DFT results

According to r2SCAN+rVV10, As₂Ga₄PSb [Pmn2₁] has a formation energy from the elements of -0.37 eV per atom.
According to r2SCAN+rVV10, Ge₃Li₄Pd₄Pt₄Rh₄Si₃ [C2/m] has a formation energy from the elements of -0.69 eV per atom.
At the r2SCAN+rVV10 level, Ga3Mo4Te11 [P321] shows a formation energy from the elements of -0.33 eV per atom.
At the r2SCAN+U level, Fe₆O₃₂Ti₆Zn₁₁ [R3] shows a formation energy from the elements of -2.19 eV per atom.
At the r2SCAN+U level, Mg24Zn4V3MoO32 [P4/mmm] shows a formation energy from the elements of -2.69 eV per atom.
According to r2SCAN meta-GGA, Ni3Cd2Sn [P6/mmm] has a formation energy from the elements of -0.09 eV per atom.
At the r2SCAN+rVV10 level, GePdTe₃ [R-3m] (no spin) shows a formation energy from the elements of -0.23 eV per atom.
According to HSE06 hybrid DFT, Ca₅Ge₉O₂₄Tl [P1] has a formation energy from the elements of -2.06 eV per atom.
At the r2SCAN meta-GGA level, BeIr [P-6m2] shows a formation energy from the elements of -0.46 eV per atom.
At the r2SCAN+rVV10 level, BaCa₄Te₅ [C2/m] shows a formation energy from the elements of -1.94 eV per atom.
At the r2SCAN meta-GGA level, CuF₃Rb [Pm-3m] shows a formation energy from the elements of -2.35 eV per atom.
At the r2SCAN+rVV10 level, MgO₅Zn₄ [P2₁] shows a formation energy from the elements of -1.92 eV per atom.
According to r2SCAN meta-GGA, Co9Ni2Si26 [P-3m1] has a formation energy from the elements of -0.33 eV per atom.
According to r2SCAN+rVV10, BiGe₃Th₄ [R-3m] has a formation energy from the elements of -0.91 eV per atom.
At the r2SCAN+rVV10 level, Bi₁₅Ni₂₆S₁₆ [P1] shows a formation energy from the elements of -0.30 eV per atom.
According to r2SCAN meta-GGA, TaV2C2 [R-3m] has a formation energy from the elements of -0.59 eV per atom.